According to r2SCAN+U, monoclinic Li3Fe(CO3)(PO4) (#11) has a calculated least direct gap of 3.52 eV.